DFT results

Task: estimate the r2SCAN meta-GGA result for Pb substituting for Ni in HfNi2Si2 (I4/mmm) (10% Pb).
Answer: density of states within about 0.4 eV of the Fermi level 0.388 states/eV per atom

Q: What does r2SCAN+D3(BJ) give for a neutral lanthanum-site vacancy (V_{La}) (next to 2 As, 1 Ge and 3 Te) in La6Ge2AsTe3 (P-1, #2) (36-atom simulation cell) (remark: doubtful: the average over energy may be far from the value at the Fermi level itself, and can even change the other way)?
A: The density of states within about 0.4 eV of the Fermi level is 0.276 states/eV per atom.

Q: What does r2SCAN meta-GGA give for Mo20B11C (C222, #21)?
A: The density of states within about 0.4 eV of the Fermi level is 0.505 states/eV per atom.

Q: What does HSEsol give for MgLaNi2Si2 (C2/m, #12)?
A: The density of states within about 0.4 eV of the Fermi level is 0.465 states/eV per atom.

Task: estimate the HSE12s result for neutral titanium on the molybdenum site (Ti_{Mo}) (4-fold site) in Ti5Mo5Ge3Si3 (Cm, #8) (32-atom simulation cell).
Answer: density of states within about 0.4 eV of the Fermi level 0.360 states/eV per atom

Task: estimate the r2SCAN meta-GGA result for a neutral H interstitial in Ba4Ca3Mg (P4/mmm) (32-atom cell) (remark: doubtful: it relaxed to a cell whose proportions differ from the given one's by over 8%).
Answer: density of states within about 0.4 eV of the Fermi level 1.297 states/eV per atom

Task: estimate the DFT-LDA result for SrFeRhAs2 (I-4m2, #119).
Answer: density of states within about 0.4 eV of the Fermi level 0.568 states/eV per atom

Q: What does WC give for Ge substituting for In in Ni3In (Pm-3m) (12.5% Ge)?
A: The density of states within about 0.4 eV of the Fermi level is 1.288 states/eV per atom, the spin polarisation near the Fermi level is -7.35 %, the net spin moment of the cell is 1.546 μB and the largest spin moment on one atom is 0.072 μB.

Task: estimate the HSE06+D3(BJ) result for a neutral hafnium-site vacancy (v_{Hf}) (next to 3 S and 3 Se) in Hf2VS3Se3 (P1, #1) (36-atom simulation cell).
Answer: density of states within about 0.4 eV of the Fermi level 0.113 states/eV per atom, net spin moment of the cell 0.001 μB and largest spin moment on one atom 1.059 μB

Task: estimate the MS0 result for tin substituting for hafnium (Sn_{Hf}) in HfTa5N6 (P-3m1, #164) (1 out of 4).
Answer: density of states within about 0.4 eV of the Fermi level 0.296 states/eV per atom

Task: estimate the r2SCAN meta-GGA result for Ag2Zn5Al (I4/mmm).
Answer: density of states within about 0.4 eV of the Fermi level 0.277 states/eV per atom

Q: What does DFT-LDA give for a neutral phosphorus-site vacancy (V_{P}) in Cr6AlP (Pm-3, #200) (32-atom simulation cell)?
A: The density of states within about 0.4 eV of the Fermi level is 0.703 states/eV per atom.

Task: estimate the rMS-RPBEl result for a neutral bismuth-site vacancy (V_{Bi}) in Y4BiTe3 (Cmmm, #65) (32-atom simulation cell).
Answer: density of states within about 0.4 eV of the Fermi level 0.561 states/eV per atom

Q: What does DFT (PBEsol) give for neutral molybdenum on the rhodium site (Mo_{Rh}) in WMoRuRh (Pmmm, #47) (32-atom simulation cell)?
A: The density of states within about 0.4 eV of the Fermi level is 0.822 states/eV per atom.

Task: estimate the DFT-LDA result for a neutral silver-site vacancy (V_{Ag}) (6-fold site) in CsAgCl3 (I4/mmm, #139) (40-atom simulation cell).
Answer: density of states within about 0.4 eV of the Fermi level 0.268 states/eV per atom

Task: estimate the HSE12 result for Ti5C3P2 (R-3m, #166).
Answer: density of states within about 0.4 eV of the Fermi level 0.289 states/eV per atom